Simulation summary

discandium carbide (space group P-3m1, #164) was studied in hybrid DFT (HSE06), where its DOS within ~0.4 eV of EF equals 0.550 states/eV per atom.
A neutral Ru-on-Al antisite (site 1 of 2) in Ti5Ru8Al3 (space group P2/m) (32-atom cell) was studied in DFT-PBEsol, where its DOS within ~0.4 eV of EF equals 0.456 states/eV per atom.
Ba2Mg2AlGa (space group Imma, #74) was studied in MGGAC, where its DOS within ~0.4 eV of EF equals 0.650 states/eV per atom.
A Zn-for-Ag substitution (5-fold site) in BaAg3Sn (space group I4mm, #107) (1 in 15) was studied in DFT-PBEsol (remark: doubtful: the average over energy may be far from the value at the Fermi level itself, and can even change the other way), where its DOS within ~0.4 eV of EF equals 0.431 states/eV per atom.